r²SCAN gives a neutral O-site vacancy (V_O) (site 3 of 3) in Mg5 O6 Zn1 [#164] (vs. pure elements, 48 atoms/cell) an E_f of 5.83 eV. r²SCAN gives a neutral Pb vacancy in Mg4PbP2As2 [P4/mmm] (36-atom cell, from the pure elements) an E_f of 2.47 eV. TM gives a neutral Hf-site vacancy (V_Hf) in Hf2CSe MAX phase (vs. pure elements, 32 atoms/cell) (remark: doubtful: it includes the strain energy of another functional's geometry) an E_f of 4.23 eV. HSE06 predicts that a neutral C-site vacancy (V_C) (site 1 of 3) in C6 Hf5 Zr1 [#164] (vs. pure elements, 36 atoms/cell) (remark: doubtful: it includes the strain energy of another functional's geometry) has an E_f of 0.81 eV. r²SCAN gives neutral H at an interstitial site (H_i) in Ga9 Mg2 Zn1 [#123] (vs. pure elements, 24 atoms/cell) an E_f of 0.65 eV. BEEF-vdW gives a neutral Ge vacancy in Co2GaGe [Fm-3m] (32-atom cell, from the pure elements) (remark: doubtful: it includes the strain energy of another functional's geometry) an E_f of 0.74 eV. r²SCAN predicts that a neutral As-site vacancy (V_As) (next to 1 As and 3 Pt) in As8 Au1 Pt3 [#148] (vs. pure elements, 24 atoms/cell) has an E_f of 2.61 eV. HSE06 gives a neutral Cu-site vacancy (V_Cu) in Al1 Cu2 Ga1 Pd2 Zr2 [#115] (vs. pure elements, 32 atoms/cell) (remark: doubtful: it includes the strain energy of another functional's geometry) an E_f of 0.54 eV. OFR2 gives a neutral Sn interstitial (Sn_i) in Ge5 Se3 Sn3 Te5 [#6] (vs. pure elements, 32 atoms/cell) (remark: doubtful: it includes the strain energy of another functional's geometry) an E_f of 1.23 eV. r²SCAN predicts that neutral antisite Al on the Nb sublattice (Al_Nb) (next to 1 Al, 8 Co and 5 Nb) in Al1 Co1 Nb1 Ru1 [#99] (vs. pure elements, 48 atoms/cell) (remark: not the ground state) has an E_f of -0.77 eV. MACE-MPA-0 (machine-learned potential) predicts that a neutral Ni-site vacancy (V_Ni) (site 1 of 3) in Ni3 Si1 [#139] (Ni-rich environment, 32 atoms per supercell) has an E_f of 1.24 eV. MACE-MPA-0 (machine-learned potential) gives a neutral Co-site vacancy (V_Co) in Co1 Ti2 [#140] (Co-rich environment, 24 atoms per supercell) an E_f of 2.10 eV.